r²SCAN predicts that a neutral selenium monovacancy in pseudocubic cadmium indium selenide (28-atom cell, from the pure elements) has a defect formation energy of 2.35 eV.
LDA predicts that a neutral tellurium-on-selenium antisite defect (site 2 of 3) in monoclinic Ge2SeTe (Cm) (36-atom cell, from the pure elements) (remark: doubtful: it includes the strain energy of another functional's geometry) has a defect formation energy of 0.24 eV.
LDA predicts that a neutral nitrogen monovacancy in rhombohedral Mg3ZnN (R-3m) (40-atom cell, from the pure elements) (remark: doubtful: it includes the strain energy of another functional's geometry) has a defect formation energy of 2.18 eV.
LDA predicts that a neutral interstitial fluorine atom in alpha-quartz germanium dioxide (P3_221) (27-atom cell, Ge-rich) (remark: doubtful: it includes the strain energy of another functional's geometry) has a defect formation energy of -0.35 eV.
LDA gives a neutral native aluminum interstitial in orthorhombic In2AlN3 (Cmc2_1) (36-atom cell, from the pure elements) (remark: doubtful: it includes the strain energy of another functional's geometry) a defect formation energy of 4.10 eV.
GGA-PBE gives a neutral phosphorus monovacancy in tetragonal LiFeP (P4/nmm) (24-atom cell, from the pure elements) (remark: doubtful: it includes the strain energy of another functional's geometry) a defect formation energy of 3.64 eV.
PET-OMat-S (machine-learned potential) predicts that a neutral arsenic-on-aluminum antisite defect in cubic AlGa3As4 (Pm-3m) (32-atom cell, from the pure elements) has a defect formation energy of 0.69 eV.
WC gives a neutral Zn vacancy in Mg2CdZnO4 (P3m1) (32-atom cell, from the pure elements) (remark: doubtful: it includes the strain energy of another functional's geometry) a defect formation energy of 6.04 eV.
GGA-PBE predicts that a neutral yttrium monovacancy in rhombohedral YLuO3 (R32) (30-atom cell, from the pure elements) has a defect formation energy of 12.69 eV.
SevenNet-l3i5 (machine-learned potential) predicts that a neutral aluminum monovacancy (site 2 of 4) in orthorhombic TiTaAl4 (Amm2) (36-atom cell, from the pure elements) has a defect formation energy of 1.92 eV.
PBE+D3(BJ) gives a neutral hafnium-on-zirconium antisite defect in monoclinic HfZrSe2Te2 (P2/m) (24-atom cell, from the pure elements) a defect formation energy of 0.14 eV.
SevenNet-l3i5 (machine-learned potential) gives a neutral native indium interstitial in trigonal InScN2 (P3m1) (36-atom cell, from the pure elements) a defect formation energy of 4.29 eV.
PET-MAD-S 1.6 (machine-learned potential) predicts that a neutral nitrogen monovacancy (site 2 of 2) in δ3-molybdenum mononitride (32-atom cell, N-rich) has a defect formation energy of 2.22 eV.
PBE+D3(BJ) predicts that a neutral sulfur monovacancy in trigonal W2SSe3 (P3m1) (24-atom cell, from the pure elements) has a defect formation energy of 3.79 eV.
GGA-PBEsol gives a neutral tantalum monovacancy in orthorhombic TaMo (Cmmm) (32-atom cell, Ta-rich) a defect formation energy of 3.79 eV.
LDA predicts that a neutral germanium monovacancy (site 3 of 3) in rhombohedral Ge3Si7 (R3m) (30-atom cell, Si-rich) (remark: doubtful: it includes the strain energy of another functional's geometry) has a defect formation energy of 4.16 eV.
PBE+D3 gives a neutral arsenic-on-gallium antisite defect (next to 3 As and 1 P) in trigonal Ga2AlP2As (P3m1) (24-atom cell, from the pure elements) (remark: doubtful: it includes the strain energy of another functional's geometry) a defect formation energy of 2.06 eV.
GGA-PBE predicts that a neutral Si-on-Pd antisite in Co2PtPdSi4 (Pm) (32-atom cell, from the pure elements) (remark: doubtful: it includes the strain energy of another functional's geometry) has a defect formation energy of 2.15 eV.
MACE-MPA-0 (machine-learned potential) predicts that a neutral P-on-B antisite in zinc-blende BP (F-43m) (32-atom cell, B-rich) has a defect formation energy of 2.78 eV.
GGA-PBEsol predicts that a neutral strontium monovacancy in orthorhombic strontium orthotitanate (Sr2TiO4) (Immm) (under -0.75% of biaxial strain in the (100) plane, 35-atom cell, from the pure elements) has a defect formation energy of 8.43 eV.
GGA-PBE predicts that a neutral molybdenum monovacancy in rhombohedral TiMoC2 (R-3m) (28-atom cell, from the pure elements) has a defect formation energy of 4.06 eV.
PET-MAD-S 1.6 (machine-learned potential) predicts that a neutral Ir-on-W antisite in IrWO5 (Amm2) (28-atom cell, from the pure elements) has a defect formation energy of 5.72 eV.
LDA gives a neutral H interstitial in Mg2SiO4 (Fd-3m) (28-atom cell, from the pure elements) (remark: doubtful: it includes the strain energy of another functional's geometry) a defect formation energy of 3.75 eV.
SevenNet-l3i5 (machine-learned potential) predicts that a neutral tin monovacancy in trigonal TaSnS4 (P-3m1) (24-atom cell, from the pure elements) (remark: doubtful: it includes the strain energy of another functional's geometry) has a defect formation energy of 4.74 eV.